Simulation summary

* CsKSnSe2S (C2/m), Mössbauer hyperfine parameters of 119Sn: r2SCAN+rVV10 isomer shift (IS) at the Sn site relative to CaSnO3 or SnO2 1.42 mm/s, Mössbauer quadrupole splitting of tin 1.20 mm/s, electric field gradient Vzz at Sn -12.8 ×10²¹ V/m², EFG asymmetry (Sn) 0.93
* Hg(PF6)Br (P1): r2SCAN+rVV10 shifted to the HSE06 gap refractive index at 589 nm in a direction 31° from the b axis 1.56, 589 nm refractive index for polarization 27° off the c-axis 1.65, refractive index at 589 nm for light polarized along a 2.13
* V13Mo2 (P-1): r2SCAN average volume of vanadium atoms by Bader partitioning 12.9 Å³, average volume of molybdenum atoms by Bader partitioning 19.2 Å³
* MnSnTe2 (R-3m): r2SCAN+rVV10 logarithmic derivative of the magnetic moment with respect to volume 0.18, bulk modulus of elasticity 50.5 GPa
* RbLiInBr3 (P21/m): r2SCAN with spin–orbit coupling valence-band spin splitting Δv 0.00 meV, valence-band spin-splitting coefficient α 0.00 eV Å, conduction-electron spin splitting 0.00 meV, conduction band spin splitting parameter αc 0.00 eV Å
* La3BC2F2 (Pnma): r2SCAN NN B–C separation 1.50 Å, NN La–C separation 2.46 Å, NN La–F separation 2.54 Å
* Ca2Mg3Si4 (C2/m): r2SCAN NN Si–Si separation 2.36 Å, NN Mg–Si separation 2.65 Å, NN Ca–Si separation 3.09 Å
* C3H7N3O4S (P21/c): r2SCAN+rVV10 NN H–N separation 1.01 Å, NN C–H separation 1.08 Å, NN C–N separation 1.32 Å, NN O–N separation 1.40 Å, NN O–S separation 1.45 Å
* HgTcO4F (C2/m): r2SCAN+rVV10 in-plane effective electron mass m*e,∥ 1.5 mₑ, me* (DOS) 2.3 mₑ, CB effective density of states at 300 K 8.6e+19 per cm³, energy offset of the second conduction band from the first 0.15 eV, effective mass of holes 2.7 mₑ, in-plane effective mass of holes 2.8 mₑ
* Fe2RhAl3 (P4/mmm): r2SCAN maximum local spin magnetic moment μ_spin within a sphere 2.26 μB
* Cs2Li2GeCl6 (C2/m): r2SCAN+rVV10 electron effective mass 0.67 mₑ
* Y2Ni2Si (C2/c): r2SCAN 46 component of the elastic stiffness tensor in Voigt notation 8.1 GPa